crystal, space group, system, theory, remark, result
cubic Al, "Fm-3m, No. 225", "unsupported (111) film with a thickness of 0.92 nm, made, d = 4 ML, current parallel to [10-1], T = 300 K", PBEsol on rescaled r2SCAN geometries, not checked against measurements, ballistic Landauer conductance per unit width at μ − E_F = -0.2 eV 15.2 G₀/nm; ballistic Landauer conductance per unit width at μ − E_F = -0.1 eV 15.8 G₀/nm; ballistic Landauer conductance per unit width at μ − E_F = +0.1 eV 16.2 G₀/nm; ballistic Landauer conductance per unit width at μ − E_F = +0.2 eV 16.6 G₀/nm
cubic Rh, "Fm-3m, No. 225", "unsupported (110) film with a thickness of 1.75 nm, made, d = 13 ML, current parallel to [001], T = 300 K", PBEsol + non-self-consistent spin-orbit coupling on rescaled r2SCAN geometries, not checked against measurements; functionals differ widely on its moments, ballistic-limit G/W 28.8 G₀/nm; ballistic conductance per unit cross-sectional area 1.28 ×10¹⁵ S/m²; ratio of ballistic conductance per cross-sectional area to that of the bulk 0.547; CRTA conductivity divided by the bulk value at identical τ 0.322
Ir, Fm-3m, "free-standing 0.68 nm thick (110) film, 5 atomic layers, with 9.5 F atoms/nm² adsorbed in an ordered layer on the top face, 300 K, current along [001]", PBEsol on rescaled r2SCAN geometries, not checked against measurements; functionals differ widely on its moments, ballistic-limit G/W 8.96 G₀/nm; ballistic conductance per unit cross-sectional area 1.02 ×10¹⁵ S/m²; ratio of ballistic conductance per cross-sectional area to that of the bulk 0.497; CRTA conductivity divided by the bulk value at identical τ 0.208; fraction of the adsorbate-free film's ballistic conductance along the same lattice direction 0.678
W, Im-3m, "free-standing 2.92 nm thick (110) film, 13 atomic layers, 300 K, current along [001]", PBEsol + non-self-consistent spin-orbit coupling on rescaled r2SCAN geometries, not checked against measurements, ballistic-limit G/W 36.4 G₀/nm; ballistic conductance per unit cross-sectional area 0.973 ×10¹⁵ S/m²; ratio of ballistic conductance per cross-sectional area to that of the bulk 1.09; CRTA conductivity divided by the bulk value at identical τ 0.958